Formula, Space group, System, Method, Remark, Result
Rh3Co7, Amm2, "(010) surface, 12.8 Å film", LDA, doubtful: it includes the strain energy of another functional's geometry, surface energy γ 3.22 J/m2
TiAl3Co2Cu4, Amm2, -, MACE-MPA-0 (machine-learned potential), -, bulk modulus B 150 GPa
monoclinic Y6BiSe5, #12, "(010) slab, 6.1 Å film", LDA, doubtful: it includes the strain energy of another functional's geometry, surface energy γ 1.14 J/m2
orthorhombic Mg6ZnGa, #69, "substitutional tin on the magnesium site (next to 2 Ga, 8 Mg and 2 Zn), 1 in 24", r2SCAN, -, mean density of states in a window of roughly ±0.4 eV centred on EF 0.362 states/eV per atom
monoclinic TaNb2MoS8, #8, "neutral tantalum self-interstitial, 24-atom cell", r2SCAN+D3(BJ), "doubtful: the cells may differ in a second way, such as a distortion that only some of them made, so their differences needn't come from the stated change", mean density of states in a window of roughly ±0.4 eV centred on EF 0.395 states/eV per atom
monoclinic In6Bi2SbSe3, #12, -, BEEF-vdW, -, mean density of states in a window of roughly ±0.4 eV centred on EF 0.409 states/eV per atom
monoclinic Au5Ag2Cu, #12, "neutral silver-on-gold antisite (next to 8 Au and 4 Cu), 32-atom cell, from the pure elements", PET-OMat-S (machine-learned potential), -, defect formation enthalpy ΔHf -0.01 eV
monoclinic FrSeO2F, #11, -, sX-LDA, -, calculated minimum direct band gap 5.086 eV
monoclinic Cs5H4Br, #12, "neutral vacant cesium site (next to 6 H), 30-atom cell, from the pure elements", r2SCAN, -, defect formation enthalpy ΔHf 3.02 eV
Li2HfTiRh2Pb2, P-4m2, -, EV93, -, strong-absorption onset (α = 10 μm⁻¹) 1.477 eV; reflectance R at λ = 589 nm 56.61 %; refractive index at 589 nm 5.208; 589 nm extinction coefficient 3.077; refractive index at 193 nm 1.127; 193 nm extinction coefficient 2.192
MnP-type NiSi, Pnma, "(001) surface, 8.3 Å film", HSEsol, doubtful: it includes the strain energy of another functional's geometry, surface energy γ 2.21 J/m2
Mg4Ag5Zn, P4/mmm, -, r2SCAN+SOC, doubtful: it includes the strain energy of another functional's geometry, E_f -0.18 eV/atom